First-principles data

When H2S adsorbed at the bare (0001) face of α-Al2O3 (intact molecule, surface coverage 0.73 nm^-2) is calculated with r2SCAN+rVV10 (remark: not checked against measurements; at best metastable, as a reacted form is lower in r2SCAN+rVV10), the adsorption energy (negative if bound) is -1.02 eV.
We ran scalar-relativistic r2SCAN on a two-atom system of uncharged Kr and Ta in free space (lowest electronic state found, interaction energy divided by the bare nuclear Coulomb repulsion) (remark: not checked against measurements; lacks spin-orbit coupling, which matters here) and found that its screening function (1.1 Å apart) is 0.00415, its screening function (1.2 Å apart) is 0.00300, its screening function (1.3 Å apart) is 0.00218, its screening function (1.4 Å apart) is 0.00159, its screening function (1.5 Å apart) is 0.00116 and its screening function (1.6 Å apart) is 0.000838.
We ran PBEsol on r2SCAN geometries on Al diffusion by exchange with a vacancy in orthorhombic TiSi2 [Fddd, #70] (substitutional on the Si site, paired with V_Si, lattice parameters a < b < c) (remark: not checked against measurements; activation energies built on it missed their lab check) and found that its migration barrier (in all three dimensions) is 0.78 eV and its top of the highest hop in which the guest moves (above the lowest guest-vacancy pair) is 0.51 eV.
We ran rev-vdW-DF2 on r2SCAN+rVV10 geometries on single Re atom on freestanding pristine monolayer 1T-PtSe2 (remark: the same calculation in r2SCAN+rVV10 missed its lab check; a second code binds it more weakly) and found that its binding energy (at its deepest site, against the free atom, positive if bound) is 4.64 eV.
When the reaction O-H* + Ru(cymene)(chd) → O-Ru(chd)(cymene·H)* (Ru(cymene)(chd) = (1,3-cyclohexadiene)(p-cymene)ruthenium) at a full inhibitor layer of bis(dimethylamino)dimethylsilane (bound by SiMe2(NMe2)2 + H* → SiC4H12N* + C2H7N; 2.1 per nm²) on a-SiO2 with an OH site density of 4.1 sites/nm² (in-plane cell area 1.45 nm², pressure of the gas 10 Pa) is calculated with transition-state theory on rev-vdW-DF2//r2SCAN+rVV10 (remark: not checked against measurements; from a constrained structure, not a true saddle; one patch of a glass that a learned potential made; the product can fall back, so it assumes a further step that takes 1 s; the slab has a lower form; with estimated vibrations), the log10 of the net rate per site in s⁻¹, ignoring competing reactions (150 °C) is -31.5, the log10 of the net rate per site in s⁻¹, ignoring competing reactions (250 °C) is -28.6 and the log10 of the net rate per site in s⁻¹, ignoring competing reactions (350 °C) is -26.6.
We ran r2SCAN ΔSCF on r2SCAN+rVV10 geometries on a surface Hf atom (bonded to 6 O, and to Xe of the adsorbate; 1.2 Å below the adsorbate-free surface's top heavy atom) beside reacted XeF2 (split into Xe (on Hf) and 2 × F (on Hf)) on bare monoclinic-phase HfO2 (-111) substrate (surface concentration Γ = 0.76 nm⁻²) (remark: its lab check passed, but had no case like this; its calibration, in a metal, may not carry over; other products may be lower; less sure for a transition metal in a compound) and found that its core-level Hf 4f7/2 binding energy (from the vacuum level of the adsorbate-free surface, calibrated to one measured line) is 21.76 eV.
When the asymmetric 48.2° grain boundary (5 -7 1)/(-1 -1 1) (Σ15) in L12 Ni3Si is calculated with r2SCAN + Landauer transport (remark: this method missed its lab check on pure metals' clean boundaries; a form of nearly equal energy has another resistance), the specific resistance is 10.1 fΩ m², the mean electron reflection probability (incident from the (5 -7 1) grain) is 76.2 %, the mean electron reflection probability (incident from the (-1 -1 1) grain) is 76.4 % and the Landauer conductance per area is 0.07527 ×10¹⁵ S/m².
We ran rev-vdW-DF2 on a layer of adsorbed NH on Si-terminated ZrSi2(021) (lattice parameters c < a < b) (slab cell with a surface area of 0.92 nm²) (remark: the surface itself rearranges; may be far too high, as forms that rebuild the surface were set aside) and found that its work function (15.3 per nm²) is 4.49 eV, its mean Bader charge per adsorbate (15.3 per nm²) is -1.40 e, its work function (16.4 per nm²) is 3.94 eV and its mean Bader charge per adsorbate (16.4 per nm²) is -1.41 e.
We ran PBEsol on rescaled r2SCAN geometries on interstitial O (O_i) in cubic Al3Sc [Pm-3m, #221] (in equilibrium with H2O and H2 at 1 bar each, compound phases excluded) (remark: not checked against measurements; beyond the dilute limit, so only a formal value) and found that its log10 of the solubility in O atoms per host atom (100 °C) is 4.0, its log10 of the solubility in O atoms per host atom (400 °C) is 1.4 and its log10 of the solubility in O atoms per host atom (800 °C) is 0.3.
When the gas-phase dissociative electron attachment e⁻ + LaCl2(SMe) → LaCl(SMe) + Cl⁻ is calculated with B2GP-PLYP-D3(BJ)//ωB97X-D3(BJ) (remark: not checked against measurements), the thermochemical threshold energy at 0 K is 1.76 eV.
We ran scalar-relativistic r2SCAN on a two-atom system of uncharged Be and Cs in free space (lowest electronic state found, head-on collision, vs. center-of-mass energy) (remark: not checked against measurements) and found that its distance of closest approach (at 1 eV) is 2.358 Å, its distance of closest approach (at 3 eV) is 1.931 Å, its distance of closest approach (at 10 eV) is 1.512 Å, its distance of closest approach (at 30 eV) is 1.200 Å, its distance of closest approach (at 100 eV) is 0.861 Å and its distance of closest approach (at 300 eV) is 0.606 Å.
We ran RPBE//rev-vdW-DF2 on the reaction CHNH2* → CHNH* + H* on Mo/Si-terminated tetragonal MoSi2(110) and found that its activation barrier from the adsorbed reactant is 1.11 eV.
We ran optB88-vdW//r2SCAN+rVV10 on the reaction HfCp2Cl2 → C10H9Cl2Hf* + H* (by C-H scission; HfCp2Cl2 = dichlorobis(cyclopentadienyl)hafnium) on bare Ru(0001) surface (in-plane cell area 1.01 nm²) (remark: r2SCAN+rVV10 missed its lab check on barriers; a higher saddle may lie on the way; a lower path may exist; other bonds change too) and found that its activation barrier (from the adsorbed state) is 0.22 eV, its transition-state energy (relative to the separated reactants) is -1.38 eV and its largest barrier from a minimum on the path itself is 0.21 eV.
We ran HSE06-D3(BJ)//r2SCAN+rVV10 on the reaction O-H* + Mo(NtBu)2(NMe2)2 → O-Mo(NtBu)(NHtBu)(NMe2)2* (Mo(NtBu)2(NMe2)2 = bis(tert-butylimido)bis(dimethylamido)molybdenum) on β-Si3N4(0001) with 6.0 OH and 6.0 NH per nm² (1.50 nm² cell) (remark: r2SCAN+rVV10 missed its lab check on barriers; a lower path may exist; the slab has a lower form) and found that its activation barrier (from the adsorbed state) is 0.64 eV and its transition-state energy (relative to the separated reactants) is -0.54 eV.
We ran DFT (r2SCAN) on a Ga atom (bonded to 5 O; 3.61 Å from the defect) at an O vacancy holding one H (charge +1; as H on metal; the missing O was bonded to 3 In; nearest metals In at 2.1 Å, In at 2.1 Å, In at 2.1 Å, Ga at 3.5 Å and In at 3.8 Å) in amorphous mixed oxide of indium, gallium and zinc in the atomic proportions 3:1:1 (remark: not checked against measurements; a learned potential made the glass; without the cell's charged background, about 0.2 eV higher per unit of positive charge; with the core hole its sign may differ) and found that its initial-state Ga 1s binding-energy shift (relative to its element's mean in the defect-free film) is 0.21 eV and its initial-state Ga 1s binding-energy shift (relative to the same atom without the defect) is -0.03 eV.
We ran DFT (r2SCAN) on the Σ67 (337)[1-10] symmetric tilt grain boundary in fcc Al (remark: this method missed its lab check; a lower structure may exist) and found that its grain boundary energy is 0.483 J/m² and its excess volume per area is 0.24 Å.